First-principles data

[TASK] interstitial H near the interface of HfO2 on In-terminated InP(001), 1.5 Å into the InP from interface 2, the lower cation-terminated (001) face of InP against HfO2, bonded to 1 P at charge +1, bonded to 1 P at charge -1 (remark: one site in one model; shallow levels aren't counted): stable defect charge at EF − EV = 0, with EV that of InP = 1 e, q(EF = E_CBM), InP = -1 e
[HISS] phosphorus on the indium site near the Al2O3/InP(001) interface (In-terminated InP), 0.9 Å into the InP from interface 1, the upper cation-terminated (001) face of InP against Al2O3, at a site bonded to 3 O + 2 P (remark: one site in one model; shallow levels aren't counted): stable defect charge at EF − EV = 0, with EV that of InP = 0.00 e, q(EF = E_CBM), InP = -1 e